DFT results

r2SCAN predicts that AgAu8Ga6 [R-3] has a permittivity at 633 nm (ε1) of -22 and a permittivity at 633 nm (ε2) of 15.
r2SCAN predicts that Li$_4$Pt$_2$AlGe [#115] has a permittivity at 633 nm (ε1) of -14 and a permittivity at 633 nm (ε2) of 5.2.
r2SCAN gives Zr2Pd3Au [P4mm] a permittivity at 633 nm (ε1) of 11 and a permittivity at 633 nm (ε2) of 8.1.
r2SCAN gives W$_2$N$_3$ [#8] a permittivity at 633 nm (ε1) of 16 and a permittivity at 633 nm (ε2) of 9.8.
r2SCAN predicts that TiWAs$_4$ [#8] has a permittivity at 633 nm (ε1) of 19 and a permittivity at 633 nm (ε2) of 23.
r2SCAN gives Ca$_2$CuGa$_6$ [#164] a permittivity at 633 nm (ε1) of -15 and a permittivity at 633 nm (ε2) of 19.
r2SCAN gives La$_2$Au$_4$Ga$_3$Ge [#115] a permittivity at 633 nm (ε1) of -7.1 and a permittivity at 633 nm (ε2) of 20.
r2SCAN gives NiPd$_2$Sn$_4$ [#166] a permittivity at 633 nm (ε1) of -4.9 and a permittivity at 633 nm (ε2) of 24.
r2SCAN predicts that Mg$_6$InBi [#123] has a permittivity at 633 nm (ε1) of -18 and a permittivity at 633 nm (ε2) of 33.
r2SCAN gives BeAlB [#216] a permittivity at 633 nm (ε1) of 14 and a permittivity at 633 nm (ε2) of 0.00.
r2SCAN gives CoGaSn$_2$Te [#123] a permittivity at 633 nm (ε1) of 28 and a permittivity at 633 nm (ε2) of 32.
r2SCAN gives Pt$_3$Ag [#166] a permittivity at 633 nm (ε1) of -16 and a permittivity at 633 nm (ε2) of 20.
r2SCAN gives BaMg2Sn2 [I4/mmm] a permittivity at 633 nm (ε1) of 11 and a permittivity at 633 nm (ε2) of 22.
r2SCAN gives LaPdZn$_{11}$ [#12] a permittivity at 633 nm (ε1) of -10 and a permittivity at 633 nm (ε2) of 27.
r2SCAN+rVV10 gives Cs$_2$Hg$_2$SnI$_4$ [#139] a permittivity at 633 nm (ε1) of 5.6 and a permittivity at 633 nm (ε2) of 3.5.
r2SCAN predicts that LaSc$_3$Al$_4$ [#51] has a permittivity at 633 nm (ε1) of -0.54 and a permittivity at 633 nm (ε2) of 24.
r2SCAN gives Hf$_2$AgIn [#123] a permittivity at 633 nm (ε1) of -4.9 and a permittivity at 633 nm (ε2) of 13.
r2SCAN predicts that VCrIr$_2$ [#123] has a permittivity at 633 nm (ε1) of -2.7 and a permittivity at 633 nm (ε2) of 34.
r2SCAN gives Pd$_9$PtBi$_2$ [#123] a permittivity at 633 nm (ε1) of -6.7 and a permittivity at 633 nm (ε2) of 28.
r2SCAN gives In3Ga [Imm2] a permittivity at 633 nm (ε1) of -44 and a permittivity at 633 nm (ε2) of 14.
r2SCAN gives NbS [Pnma] a permittivity at 633 nm (ε1) of 4.4 and a permittivity at 633 nm (ε2) of 22.
r2SCAN gives CaIrB [#64] a permittivity at 633 nm (ε1) of 1.6 and a permittivity at 633 nm (ε2) of 11.
r2SCAN gives Zr$_2$NiZn [#123] a permittivity at 633 nm (ε1) of 1.6 and a permittivity at 633 nm (ε2) of 18.
r2SCAN gives Ba$_4$Pd$_2$Au [#122] a permittivity at 633 nm (ε1) of -2.7 and a permittivity at 633 nm (ε2) of 8.0.
r2SCAN predicts that CoNi6Rh [P4/mmm] has a permittivity at 633 nm (ε1) of -15 and a permittivity at 633 nm (ε2) of 27.
r2SCAN predicts that W3NiP4 [Pm] has a permittivity at 633 nm (ε1) of 8.9 and a permittivity at 633 nm (ε2) of 21.
r2SCAN predicts that RuRhPt [I4mm] has a permittivity at 633 nm (ε1) of -32 and a permittivity at 633 nm (ε2) of 37.
r2SCAN predicts that ZrFe$_4$Ag [#216] has a permittivity at 633 nm (ε1) of -4.9 and a permittivity at 633 nm (ε2) of 22.
r2SCAN gives Y$_4$COS$_2$ [#10] a permittivity at 633 nm (ε1) of -0.19 and a permittivity at 633 nm (ε2) of 2.7.
r2SCAN predicts that Ru$_6$Ga$_5$Al [#65] has a permittivity at 633 nm (ε1) of -0.77 and a permittivity at 633 nm (ε2) of 3.8.
r2SCAN gives Mg$_2$TiIr$_5$B$_2$ [#127] a permittivity at 633 nm (ε1) of 8.4 and a permittivity at 633 nm (ε2) of 20.
r2SCAN predicts that CuNiSe3 [C2/m] has a permittivity at 633 nm (ε1) of -6.4 and a permittivity at 633 nm (ε2) of 20.